Calculated properties

[DFT-r2SCAN] Si vacancy near the interface of SiO₂ on the (11̄00) face of 4H-SiC, 5.6 Å into the 4H-SiC from interface 2, at a site bonded to 4 C, Fermi level at the VBM of 4H-SiC, against Si (remark: one site in one model; not checked against measurements): formation energy of the defect with charge q = -1 = 8.52 eV, formation energy of the defect with charge q = -2 = 10.60 eV, formation energy of the defect with charge q = -3 = 13.09 eV, formation energy of the defect with charge q = -4 = 16.05 eV
[optB88-vdW//rev-vdW-DF2] NH2 adsorbed on Ir(211) precovered with 12.8 F per nm², 1.09 nm² cell (remark: the same calculation in rev-vdW-DF2 missed its lab check on clean surfaces; the layer rearranges into a higher form than its reference, and a lower one may exist): ΔE_f [NH₃(g)/H₂(g) reference] = -0.85 eV, adsorption energy relative to that on the clean surface (positive = destabilized) = 0.44 eV